Simulation summary

Calculations on neutral Sb on the Pt site (Sb_Pt) in Ca2Pt3Sb (calcium platinum antimonide) (space group R-3m) (24-atom supercell, referenced to the pure elements) with PET-OMat-S (machine-learned potential) yield a formation energy of 1.56 eV.
With SevenNet-0 (machine-learned potential), we obtain for the neutral Se vacancy (V_Se) in UOSe (space group P4/nmm) (24-atom supercell, referenced to the pure elements) a formation energy of 2.31 eV.
Calculations on the neutral Cr vacancy (V_Cr) in Cr-Cu compound CrCu7 (space group Fm-3m) (supercell of 32 atoms, under copper-rich conditions) with r2SCAN+rVV10 yield a formation energy of 1.42 eV.
Calculations on neutral Ti on the vanadium site (Ti_V) in Ti-V-Al compound TiVAl2 (space group I4/mmm) (36-atom supercell, referenced to the pure elements) with hybrid DFT (HSE06) (remark: doubtful: it includes the strain energy of another functional's geometry) yield a formation energy of -0.12 eV.
Calculations on neutral Sb on the Mn site (Sb_Mn) (next to 2 Mn, 3 Sb and 3 Sn) in Mn4SnSb3 (manganese tin antimonide) (space group P-6m2) (32-atom supercell, referenced to the pure elements) with DFT (PBEsol) yield a formation energy of 1.45 eV.
With DFT (r2SCAN), we obtain for a neutral Ga vacancy (site 1 of 3) in Ga3Al5P2As6 (space group R3m) (48-atom cell, from the pure elements) (remark: doubtful) a formation energy of 3.94 eV.
Calculations on neutral Ru on the W site (Ru_W) in Ti-W-Ru compound Ti2WRu (space group P4/mmm) (32-atom supercell, referenced to the pure elements) with r2SCAN+D3(BJ) yield a formation energy of -1.69 eV.
Calculations on the neutral As vacancy (V_As) (site 1 of 3) in Y6PAs5 (space group C2/m) (36-atom supercell, referenced to the pure elements) with hybrid DFT (HSE06) (remark: doubtful: it includes the strain energy of another functional's geometry) yield a formation energy of 3.52 eV.
With DFT (LDA), we obtain for the neutral Ca vacancy (V_Ca) (site 1 of 2) in CaZnGe (calcium zinc germanide) (space group P-6m2) (36-atom supercell, referenced to the pure elements) (remark: doubtful: it includes the strain energy of another functional's geometry) a formation energy of 3.58 eV.
Calculations on a neutral Pt vacancy (site 1 of 3) in Sn2Pt3S3Se7 (space group P3m1) (45-atom cell, from the pure elements) with rVV10 yield a formation energy of 3.30 eV.
With SevenNet-l3i5 (machine-learned potential), we obtain for the neutral Zr vacancy (V_Zr) in Zr2TiNi4Sb4 (zirconium titanium nickel antimonide) (space group I-42m) (33-atom supercell, referenced to the pure elements) a formation energy of 2.66 eV.
Calculations on neutral interstitial O (O_i) in cristobalite-type PNO (space group I2_12_12_1) (48-atom supercell, referenced to the pure elements) with DFT (r2SCAN) yield a formation energy of 1.41 eV.
With r2SCAN+rVV10, we obtain for the neutral Te vacancy (V_Te) (site 4 of 4) in Pb8Se3Te5 (space group P-4m2) (32-atom supercell, referenced to the pure elements) a formation energy of 2.30 eV.
Calculations on the neutral N vacancy (V_N) (site 1 of 7) in Y2Sc4InN7 (yttrium scandium indium nitride) (space group Imm2) (28-atom supercell, referenced to the pure elements) with DFT (r2SCAN) yield a formation energy of 2.76 eV.
With r2SCAN+SOC, we obtain for the neutral W vacancy (V_W) (next to 1 S and 5 Se) in Ta2W2S3Se5 (space group Pm) (24-atom supercell, referenced to the pure elements) (remark: doubtful: it includes the strain energy of another functional's geometry) a formation energy of 4.56 eV.
With hybrid DFT (HSE06), we obtain for a neutral Au interstitial in YAu2Al3 (space group P6/mmm) (54-atom cell, from the pure elements) (remark: doubtful: it includes the strain energy of another functional's geometry) a formation energy of 0.01 eV.